| Formula | Case | Theory | Remark | Result |
|---|---|---|---|---|
| elementary step *CH3OH → *CH3O + *H on Ir(111) in the presence of 1.9 adsorbed MeCp per nm² | 1.61 nm² cell | r2SCAN+rVV10//rev-vdW-DF2 | the same calculation in rev-vdW-DF2 missed its lab check on clean surfaces' barriers | Ea from the adsorbed reactant 0.56 eV; reverse reaction barrier with respect to separately adsorbed products 0.66 eV |
| RhH(CO)4* → Rh(CO)4* + H* on Rh(111) precovered with 6.0 CO/nm² | 1.01 nm² cell | optB88-vdW//rev-vdW-DF2 | the same calculation in rev-vdW-DF2 missed its lab check on clean surfaces' barriers; a ligand is bound by another atom than usual; an adsorbed state may be short-lived; it may split as it lands; the layer rearranges into a higher form than its reference, and a lower one may exist | Ea from the adsorbed reactant 0.22 eV |
| decomposition of surface-bound CHCHC to surface-bound CHC and CH on silicon-terminated Mo5Si3(110) | - | RPBE//rev-vdW-DF2 | - | Ea from the adsorbed reactant 0.83 eV |
| reaction CH2C(C)CH* → CH2CC* + CH* on Al-terminated D0₂₃-ZrAl3(110) | - | optB88-vdW//rev-vdW-DF2 | the same calculation in rev-vdW-DF2 missed its lab check | Ea from the adsorbed reactant 1.49 eV |
| cleavage of AlCl2* into AlCl* and Cl* on the Al/Cu-terminated (101) surface of θ-phase CuAl2 | - | optB88-vdW//rev-vdW-DF2 | the same calculation in rev-vdW-DF2 missed its lab check | Ea from the adsorbed reactant 0.36 eV |
| the reaction Al(C2H5)2Cl* → Al(C2H5)2* + Cl* on Al-terminated Ni2Al3(10-11) | - | optB88-vdW//rev-vdW-DF2 | the same calculation in rev-vdW-DF2 missed its lab check | Ea from the adsorbed reactant 0.32 eV; ETS relative to the gas-phase reactant -1.63 eV |
| dissociation of adsorbed CH3CH(CH3)OH into adsorbed CH3CH(CH2)OH and H on O-precovered Ru(0001) (9.8 O atoms per nm²) | 1.02 nm² cell | optB88-vdW//rev-vdW-DF2 | the same calculation in rev-vdW-DF2 missed its lab check on clean surfaces' barriers; the barrier may be too high, as the path starts above the reactants' lowest state | Ea from the adsorbed reactant 1.10 eV; difference in gas-referenced transition-state energy between the covered and clean surfaces (covered − clean) 0.02 eV |
| the reaction SiH(CH3)3* → SiH(CH3)2* + CH3* on Mo(110) precovered with 2.3 acac per nm² | 1.75 nm² cell, acac: acetylacetonate | RPBE//rev-vdW-DF2 | the layer has a lower arrangement that the search missed; only an estimate, as no saddle converged; further bonds break past the saddle; the reactant is unbound in this method, so this means little | Ea from the adsorbed reactant 2.33 eV |
| the reaction Al(CH3CH(CH2)CH3)3* → Al(CH3CH(CH2)CH3)2* + CH3CH(CH2)CH3* on Al-terminated RuAl(100) precovered with 1.9 (EtCp) per nm² | 1.61 nm² cell | r2SCAN+rVV10//rev-vdW-DF2 | the same calculation in rev-vdW-DF2 missed its lab check on clean surfaces' barriers; the layer rearranges into a lower form than its reference; counts from the reactant's rearranged layer; the top may be too high, as its layer is in a higher form than the reactant's; the search may have missed a lower arrangement of the layer | Ea from the adsorbed reactant 1.14 eV |
| CH2OH* → CHOH* + H* on Si-terminated HfSi(210) (b < c < a) | - | r2SCAN+rVV10//rev-vdW-DF2 | the same calculation in rev-vdW-DF2 missed its lab check | Ea from the adsorbed reactant 0.87 eV |
| reaction PtO(Cp)* → Pt(Cp)* + O* on Pt(111) | - | optB88-vdW//rev-vdW-DF2 | the same calculation in rev-vdW-DF2 missed its lab check; an adsorbate's ring lies on the surface, and has nearly left its metal | Ea from the adsorbed reactant 0.30 eV |
| the reaction Ni(iPr-dad)* → Ni* + iPr-dad* on Ni/Si-terminated NiSi(010) (axes b < a < c) | iPr-dad: 1,4-diisopropyl-1,4-diazabutadiene | optB88-vdW//rev-vdW-DF2 | the same calculation in rev-vdW-DF2 missed its lab check; the surface itself rearranges | Ea from the adsorbed reactant 0.37 eV |
| the reaction SiBrN(CH3)2* → N(CH3)2* + SiBr* on Si-terminated C49-TiSi2(021) (axes a < c < b) | - | RPBE//rev-vdW-DF2 | - | Ea from the adsorbed reactant 0.21 eV |
| Hf(NH3)Cl* → Hf(NH3)* + Cl* on Hf/N-terminated HfN(100) | - | RPBE//rev-vdW-DF2 | - | Ea from the adsorbed reactant 0.65 eV |
| *CHCHNH → *CHCHN + *H on NiAl(100) (Al-terminated) | - | rev-vdW-DF2 | this method missed its lab check | Ea from the adsorbed reactant 1.35 eV |
| elementary step *Co(CH3NC(CH3)NCH2)(Me-amd) → *Co(Me-amd) + *CH3NC(CH3)NCH2 over Co/Si-terminated CoSi2(110) | Me-amd: N,N'-dimethylacetamidinate | RPBE//rev-vdW-DF2 | - | Ea from the adsorbed reactant 0.07 eV |